Calculated properties

| Formula | Functional | Remark | Result |
|---|---|---|---|
| Pm-3m ScAl3(110) on Pnma LaLuO3(100) | r2SCAN+rVV10 | this method failed a lab check: work of separation | work of separation (WoS) 2.08 J m-2 |
| AlInN₂(110) [wurtzite (10-10)]/MgF₂(101) stack | r2SCAN+rVV10 | - | work of separation (WoS) 0.768 J m-2; shortest film–substrate distance 1.83 angstrom; potential step due to the interface dipole -0.188 eV |
| t-ZrO₂(100)/MgTe(11-20) stack, fit 2 | r2SCAN+rVV10 | - | work of separation (WoS) 1.05 J m-2; shortest film–substrate distance 1.94 angstrom; potential step due to the interface dipole -2.28 eV |
| Sn(100) on Hf-ended SrHfO3(101) (orthorhombic perovskite structure) | r2SCAN+rVV10 | this method failed a lab check: a work of adhesion's change between two substrates | interfacial cleavage energy 0.660 J m-2; metal–substrate work of adhesion W_a (not exceeding 2σ_metal) 0.659 J m-2; Young contact angle θ_Y 83.7 ° |
| InSb(110)/InGaP₂(112) [zincblende (110)] stack | r2SCAN+rVV10 | - | work of separation (WoS) 0.702 J m-2; shortest film–substrate distance 2.56 angstrom; potential step due to the interface dipole -0.286 eV |
| Ag₃AsS₄(110)/ZnO(10-10) stack | r2SCAN+rVV10 | - | work of separation (WoS) 0.705 J m-2; shortest film–substrate distance 2.23 angstrom; potential step due to the interface dipole 0.0235 eV |
| F-43m ScAuSn(100) on I4/mmm Ca4Bi2O(001) | r2SCAN+rVV10 | - | work of separation (WoS) 1.40 J m-2; shortest film–substrate distance 3.06 angstrom; potential step due to the interface dipole 1.38 eV |
| Ca₂SnO₄(010)/tetragonal GeO₂(110) stack | r2SCAN+rVV10 | - | work of separation (WoS) 1.51 J m-2; shortest film–substrate distance 1.79 angstrom; potential step due to the interface dipole -2.98 eV |